## Ni_6 on W(110)-(2×1)-O (0.5 ML, threefold hollow sites), most stable isomer lying flat on the surface
r2SCAN+rVV10 results
remark: the flat form isn't level
shortest Ni-Ni distance within the cluster: 2.20 Å
shortest distance to a surface O atom: 1.87 Å
net Bader charge on the cluster: 0.06 e
net Hirshfeld spin moment on the cluster: 3.0 μB
adhesion energy against the free cluster frozen in this shape (positive if bound): 10.71 eV

## monolayer NbOBr₂ in the NbOI₂ structure, at +2% strain along the halogen-bridged axis with the other axis held, in a form with the cell's two metals shifted opposite ways, on the polar form's lattice
r²SCAN results
remark: not checked against measurements
energy relative to the polar form: 7.37 meV per 8-atom cell